DFT results

[DFT-r2SCAN] ZrTaSi (P4/nmm) (remark: doubtful): electronic DOS in a window of about ±0.2 eV centered on the Fermi energy = 0.361 states/eV per atom
[M06-SX] ZrGeO₄ (I4₁md): computed band-gap energy = 4.44 eV
[revTPSS] MoRhP (P6̄2m): average volume per atom = 13.4 Å³ per atom
[DFT-r2SCAN] SiO₂ (P2₁/c): lowest zone-centre optic mode frequency (negative when imaginary) = 35.35 cm^-1
[GLLB-SC] SrCa₂PbTe₃Se (Pm) (remark: doubtful): harmonic average of the effective mass of holes over crystal directions = 0.702 m0
[HISS] Ti₂AgAl₃ (Cmmm): electronic DOS in a window of about ±0.2 eV centered on the Fermi energy = 0.251 states/eV per atom
[DFT-HSE06] Ag₂POF₅ (Imm2), on the lattice of Ag2AsOF5: computed band-gap energy = 3.72 eV
[DFT (LDA)] Zr2NbTaN4 (Pmm2) (remark: doubtful: it includes the strain energy of another functional's geometry): heat of formation = -2.00 eV atom⁻¹